DFT results

2H-tantalum disulfide (space group P6₃/mmc), nanosheet, thickness of 3 layers
functional: DFT (LDA)
density of states within about 0.2 eV of the Fermi level: 0.737 states/eV per atom

PdNiZn₂ (space group Pmmm)
functional: DFT-r2SCAN
density of states within about 0.2 eV of the Fermi level: 0.263 states/eV per atom
mean Fermi velocity: 8.406 10⁵ m/s

tungsten diarsenide (WAs₂) (space group C2/m)
functional: revPBE
density of states within about 0.2 eV of the Fermi level: 0.401 states/eV per atom

Pb3Sn, (0001) film, about 11 Å thick, with Ge for the outermost Pb
functional: DFT-PBEsol
density of states within about 0.2 eV of the Fermi level: 0.515 states/eV per atom

IrNiSi₂(010) surface (space group Pmc2₁), slab thickness = 11.9 Å
functional: DFT-r2SCAN
density of states within about 0.2 eV of the Fermi level: 0.311 states/eV per atom

fluorite-type CoSi2 (space group Fm-3m), (110) surface, 5.6 Å film
functional: DFT-PBEsol
density of states within about 0.2 eV of the Fermi level: 0.481 states/eV per atom

PdNiSi₂(100) surface (space group Pmn2₁), slab thickness = 8.5 Å
functional: DFT-PBEsol
density of states within about 0.2 eV of the Fermi level: 0.425 states/eV per atom

GaAlNAs (space group R3m)
functional: DFT-PBE
density of states within about 0.2 eV of the Fermi level: 0.155 states/eV per atom
mean Fermi velocity: 4.792 10⁵ m/s

Si₂CGe(112̄0) surface (space group P3m1), slab thickness = 8.6 Å
functional: DFT-PBEsol
density of states within about 0.2 eV of the Fermi level: 0.180 states/eV per atom

D03-ordered triiron aluminide(110) surface, slab thickness = 4.1 Å
functional: DFT (LDA)
density of states within about 0.2 eV of the Fermi level: 0.923 states/eV per atom
spin polarisation near the Fermi level: -16.00 %
largest spin moment on one atom: 2.308 μB

gold (Au) (space group Fm3̄m), (001) face, slab thickness = 10.2 Å
functional: DFT-PBEsol
density of states within about 0.2 eV of the Fermi level: 0.265 states/eV per atom

ordered Zr₀.₅Ti₀.₅Si(100) surface (space group Pmn2₁), slab thickness = 5.6 Å
functional: AM05
density of states within about 0.2 eV of the Fermi level: 0.535 states/eV per atom

RuCuAl₄(101) surface (space group P4/mmm), slab thickness = 6.7 Å
functional: DFT-PBEsol
remark: doubtful
density of states within about 0.2 eV of the Fermi level: 0.511 states/eV per atom

MoSiC₂(112̄0) surface (space group P3m1), slab thickness = 9.3 Å
functional: DFT-r2SCAN
density of states within about 0.2 eV of the Fermi level: 0.344 states/eV per atom

Au₂Cu(0001) surface (space group P3̄m1), slab thickness = 13.4 Å
functional: DFT-r2SCAN
density of states within about 0.2 eV of the Fermi level: 0.281 states/eV per atom

Cu2NiSn (space group Cmcm), (001) surface, 4.3 Å film
functional: DFT-r2SCAN
remark: doubtful
density of states within about 0.2 eV of the Fermi level: 0.603 states/eV per atom

SrSi, (100) film, about 9 Å thick
functional: DFT-PBE
density of states within about 0.2 eV of the Fermi level: 0.668 states/eV per atom

FeCoAs₂(010) surface (space group Pmn2₁), slab thickness = 15.6 Å
functional: DFT-PBEsol
remark: doubtful
density of states within about 0.2 eV of the Fermi level: 0.785 states/eV per atom

YCu(110) surface (space group Pm3̄m), slab thickness = 14.5 Å
functional: DFT-PBEsol
density of states within about 0.2 eV of the Fermi level: 0.750 states/eV per atom

InSn(110) surface (space group P4/mmm), slab thickness = 4.7 Å
functional: DFT-PBE
density of states within about 0.2 eV of the Fermi level: 0.709 states/eV per atom

hcp ruthenium(101̄0) surface (space group P6₃/mmc), slab thickness = 9.3 Å
functional: optB88-vdW
density of states within about 0.2 eV of the Fermi level: 1.383 states/eV per atom

titanium digermanide (TiGe₂), thin (001)-oriented layer, ca. 11 Å thick, outermost titanium exchanged for niobium
functional: DFT (LDA)
density of states within about 0.2 eV of the Fermi level: 0.828 states/eV per atom

AuZn(112̄0) surface (space group P6₃/mmc), slab thickness = 8.1 Å
functional: PBEsol+D3(BJ)
density of states within about 0.2 eV of the Fermi level: 0.264 states/eV per atom

Ti2CTe2 (space group I4/mmm), sheet, 3 layers
functional: rVV10
density of states within about 0.2 eV of the Fermi level: 0.945 states/eV per atom

Li₅Mg(101̄0) surface (space group P6̄2m), slab thickness = 13.7 Å
functional: DFT-PBE
density of states within about 0.2 eV of the Fermi level: 0.548 states/eV per atom

CoAg, thin (112̄0)-oriented layer, film thickness ~8 Å
functional: DFT-PBEsol
density of states within about 0.2 eV of the Fermi level: 1.063 states/eV per atom
spin polarisation near the Fermi level: -67.48 %
largest spin moment on one atom: 1.777 μB

NiSi, (100) film, about 8 Å thick
functional: DFT-PBE
density of states within about 0.2 eV of the Fermi level: 0.578 states/eV per atom

D022 VNi₃(100) surface, slab thickness = 5.2 Å
functional: DFT-PBEsol
density of states within about 0.2 eV of the Fermi level: 1.438 states/eV per atom

RhCo (space group P-6m2), (11-20) surface, 7.9 Å film
functional: DFT (LDA)
density of states within about 0.2 eV of the Fermi level: 1.802 states/eV per atom
spin polarisation near the Fermi level: -19.26 %
largest spin moment on one atom: 1.924 μB

ZrMoSe₂Te₂ (space group Pm), nanosheet, layer number N = 1
functional: DFT (LDA)
density of states within about 0.2 eV of the Fermi level: 0.524 states/eV per atom

niobium (Nb), thin (110)-oriented layer, ca. 9 Å thick, outermost niobium exchanged for gold
functional: DFT-PBE
density of states within about 0.2 eV of the Fermi level: 0.914 states/eV per atom

WMoC (space group I4̄m2)
functional: DFT-r2SCAN
density of states within about 0.2 eV of the Fermi level: 0.391 states/eV per atom